Calculated properties

RbLiSr2Cl6 (P4/mmm) (at 3 GPa) was studied in HSE06, where its calculated band gap E_g equals 5.33 eV.

NiAs-type MgS (P63/mmc) was studied in r²SCAN+D3(BJ), where its calculated band gap E_g equals 4.10 eV.

fcc Au (+1.6% uniaxial strain parallel to [001]) was studied in PBEsol, where its calculated band gap E_g equals 0.00 eV. As measured, unstrained Au (Fm-3m) has a band gap of 0 eV (a metal, no gap).

Within HSE06@PBE, In3BP4 (Pm) is found to have a calculated band gap E_g of 0.79 eV.

Within PBEsol, rhombohedral Sn2C3Si3 (R3m) is found to have a calculated band gap E_g of 0.00 eV.

Within PBEsol, Hg2STe (P-4m2) (-0.5% biaxial strain in the (001) plane) is found to have a calculated band gap E_g of 0.00 eV.

Ga3AlP4 (P3m1) (-1% uniaxial strain along [0001]) was studied in LDA, where its calculated band gap E_g equals 1.34 eV.

Ga5AlN6 (R3) was studied in r2SCAN, where its calculated band gap E_g equals 2.74 eV.

Within PBEsol, an atomically thin sheet of ordered Mg0.5Zn0.5Cl2 is found to have a calculated band gap E_g of 4.62 eV.

tetragonal ZrO2 (P42/nmc) was studied in GW (G0W0 from PBE), where its calculated band gap E_g equals 5.54 eV. When it is measured, the band gap is 5.8 eV (tetragonal).

Sr3In3Si2TaO14 (P321) was studied in HSE06, where its calculated band gap E_g equals 4.68 eV.

Within PBE, orthorhombic CaPbSn2O6 (Amm2) (under 8 GPa) is found to have a calculated band gap E_g of 1.77 eV.

cubic KNbO3 (Pm-3m) (biaxially strained by +2% in the (001) plane, cell otherwise fixed) was studied in HSE06@PBE, where its calculated band gap E_g equals 3.30 eV.

trigonal YLuAl2O6 (P-3m1) (biaxially strained by +1.6% in the (10-10) plane, cell otherwise fixed) was studied in HSE06@PBE, where its calculated band gap E_g equals 5.06 eV.

tetragonal PbZnO2 (P4/nmm) (+2% (001) biaxial strain) was studied in PBE0, where its calculated band gap E_g equals 2.45 eV.

Cd3Pb3S5Se (P3m1) was studied in r2SCAN, where its calculated band gap E_g equals 0.76 eV.